We ran PBE+D3(BJ) on VSnSe₄ (space group P2/m) and found that its average volume per atom is 22.4 Å³/atom.
When HfZrCN (space group Cm) (-0.8% uniaxial strain along [100]) is calculated with PET-OMAD-S (machine-learned potential), the average volume per atom is 12.0 Å³/atom.
We ran HSE03 on a two-dimensional structure of plumbous oxide (PbO) (+1.2% in-plane uniaxial strain perpendicular to the shortest lattice vector) and found that its computed band gap is 3.52 eV.
We ran SevenNet-l3i5 (machine-learned potential) on ordered Ge₀.₁Si₀.₉ (space group I4̄m2) (under uniaxial strain of -1.6% in the [100] direction) and found that its average volume per atom is 20.6 Å³/atom.